DFT results

Calculations on LiCrV2S4 (space group No. 156) with DFT-r2SCAN yield a G of 41 GPa and a Young's modulus of 104 GPa. Calculations on CsCuZnTiSe4 (space group No. 40) with HSEsol yield a magnetic moment per atom of 0.00 μB/atom. Calculations on spinel Co3Se4 (space group Fd-3m) with Boltzmann equation in r²SCAN (remark: without scattering by spins) yield a highest-to-lowest directional ratio of lattice thermal conductivity κ_l at 300 K obtained by solving the BTE with r2SCAN force constants of 1.00, a smallest principal value of the lattice thermal conductivity tensor at 300 K from the Boltzmann transport equation with r²SCAN of 16.87 W m-1 K-1 and a r²SCAN-calculated mean κ_ph at 300 K of 16.87 W m-1 K-1. Calculations on CsCo2As2 (space group No. 164) with DFT-r2SCAN yield a largest atomic magnetic moment of 1.47 Bohr magnetons, a magnetization of 0.00 T, a modulus of the electron spin polarization P(E_F) of 0.00 % and an energetic preference for ferromagnetism over the lowest-lying alternative ordering of -46 meV per magnetic atom. Calculations on LiMgGa2AlTe4 (space group No. 14) with r²SCAN+rVV10 yield a crystallographic density D_x of 4.37 g/cm³, an energy above the convex hull of competing phases of 74 meV atom⁻¹, an E_coh per atom of 3.20 eV/atom and a total density of states (TDOS) at E_F of 0.14 per eV per atom. With DFT-PBEsol, we obtain for HoCoNiB2 (space group No. 119) a formation energy per atom of -0.58 eV/atom. With DFT-r2SCAN, we obtain for the (001) surface of YB2C2 (space group I4/mcm) a γ_surf of 1.71 J/m². Calculations on ZrTaAsS(11-20) (space group No. 156) with r²SCAN+rVV10 yield a γ_surf of 2.18 J/m².